Simulation summary

formula	space group	case	method	remark	result
GeOF2	Cc	-	HSE06	-	calculated minimum direct band gap 5.36 eV; crystallographic density D$_x$ 4.24 g/cc
orthorhombic TlCuHfTe$_3$	#62	-	r²SCAN+rVV10	-	crystallographic density D$_x$ 7.99 g/cc; energy above the lowest-energy combination of other phases -3 meV atom⁻¹; crystal binding energy relative to isolated atoms 4.07 eV atom⁻¹
triclinic SiAsS	#2	-	ensemble Monte Carlo (on r²SCAN's valleys corrected by HSE06)	with couplings borrowed from higher states	percentage fall in electron velocity from its maximum on doubling the field 9 %; maximum of the electron velocity–field curve 0.80 10⁷ cm/s; field required for 90% of maximum electron velocity 150 kV/cm; electron mobility parallel to the electric field (Monte Carlo) 110 cm²/Vs; ensemble-averaged electron energy at a field strength of 100 kV/cm 0.064 eV; electron v$_{avg}$ from x = 0 to 50 nm under an applied field of 100 kV/cm 0.60 10⁷ cm/s
rock-salt AlP	Fm-3m	spin-orbit: if heavy	r²SCAN with the coupling to phonons	-	linear specific heat coefficient γ$_{el}$ (r2SCAN, incl. any SOC correction) 2.65 mJ/(mol K²)
tetragonal B$_2$AsP	#122	-	HSE06	-	net magnetization 0.00 μB per atom
cubic Sc$_2$TcNi	#225	-	r²SCAN+rVV10	-	G-modulus 63 GPa; Young's modulus (Y) 162 GPa
Na4MgAlAs3	C2/m	temperature: 300	Boltzmann equation in PET-MAD, on a structure that the potential relaxed and DFT didn't	-	average phonon thermal conductivity at room temperature from Boltzmann transport with an ML potential 1.09 W/(m K); largest principal value of the lattice thermal conductivity tensor at room temperature (machine learning interatomic potential, phonon BTE) 1.20 W/(m K); smallest eigenvalue of κ$_{lat}$ (ML potential, phonon BTE, T = 300 K) 0.91 W/(m K); MLIP-based Boltzmann-transport lattice thermal conductivity anisotropy (highest/lowest direction) at room temperature 1.32; isotopically pure mean κ$_L$ at room temperature (MLIP, BTE) 1.09 W/(m K); phonon ⟨Γ/ω⟩ at room temperature (MLIP, BTE) 5.73 %
tetragonal BiIn$_3$Te$_4$(100) slab	#139	-	r²SCAN+rVV10	-	electron work function 4.44 eV
monoclinic K$_4$Na$_3$LiSi$_8$	#14	-	r2SCAN	-	crystallographic density D$_x$ 1.71 g/cc; energy above the lowest-energy combination of other phases 31 meV atom⁻¹; crystal binding energy relative to isolated atoms 2.95 eV atom⁻¹
rhombohedral Zr$_6$AlO	#148	-	r2SCAN	-	volume 19.8 Å³ per atom
InSnAsSe	R3m	-	HSE06	-	formation enthalpy -0.34 eV atom⁻¹
trigonal Cs$_2$Sc(HPO$_3$)$_2$Cl	#164	-	r2SCAN	-	formation enthalpy -2.32 eV atom⁻¹
rhombohedral HgCd$_3$InTe$_5$I	#161	-	HSE06	-	net magnetization 0.00 μB per atom
ullmannite-type BiIrS	-	-	r²SCAN+rVV10	-	volume 19.5 Å³ per atom
monoclinic HfTi$_3$TaN$_5$	#8	-	anisotropic Eliashberg theory in r²SCAN	-	r2SCAN superconducting critical temperature from the anisotropic Eliashberg equations 15.0 K
tetragonal Pd$_3$Zn(101) slab	#123	-	LDA	-	electron work function 5.14 eV